formula	case	theory	remark	ΔE_r averaged over coverage from 0 to this value [eV]	mean energy change of the reaction on going from 0.9 nm⁻² to this coverage [eV]
Si(111) with a full top-site H termination (one H per top Si atom) after adsorbing 1.7 HCl per nm²	reaction HCl(g) → HCl(surface, split or whole), 1.15 nm² cell	rev-vdW-DF2//r²SCAN+rVV10	r2SCAN+rVV10 missed its lab check on metals; a rebuilt layer, which a real surface needn't reach	-0.35	-0.38